Simulation summary

vitreous SiO2, reaction Si-O + HCl → Si-Cl + H-O of one molecule with one Si-O bond, attack at the Si of one SiO4 unit, 1.62 Å bond taken as typical, leaving O shared by 2 Si with a bridging angle of 142° by PBE0-D3(BJ) on r²SCAN+rVV10 geometries (remark: not checked against measurements; a learned potential made the glass) → relative energy ΔE of the reactant complex (free gas + empty glass = 0) -0.34 eV